Computed values

Within r2SCAN, H trapped at a vacancy of Sc in Al3Sc (space group Pm-3m) (H next to 4 Al and 1 Sc) is found to have a shortest H-Al distance of 1.91 Å, a shortest H-Sc distance of 2.01 Å, a distance of H from the nearest ideal Al site (an occupied one) of 1.88 Å and a distance of H from the nearest vacated Sc site of 2.1 Å. Hydrogen at an interstitial site (H<sub>i</sub>) in AlCTi<sub>2</sub> (space group P6<sub>3</sub>/mmc) (alternative low-energy configuration, H coordinated to 3 Al and 2 Ti, 1.76 Å from the closest Al site of the defect-free lattice) was studied in r2SCAN, where its shortest H-Al distance equals 1.98 Å and its shortest H-Ti distance equals 2.20 Å.